one-shot HSE06 on r²SCAN+rVV10 orbitals and geometries gives a free-standing (101) film of 5 cation layers cut from tetragonal (P42/nmc) ZrO2 (indexed on a 3.6 × 3.6 × 5.2 Å cell, with 4 HF taken up on each face per 45 Å² cell) (remark: not checked against measurements) a surface energy per unit area (mean of both faces, relative to the crystal and free HF at 0 K) of -0.87 J/m2, an excess energy over the bulk monoclinic (P21/c) polymorph and free HF molecules at 0 K of -151.5 meV per cation, a ΔE<sub>bulk</sub> of the parent phase relative to the m-phase (P21/c) of 96.6 meV per cation and a ΔE per adsorbed HF with respect to the clean film (negative when adsorption is favored) of -1.443 eV.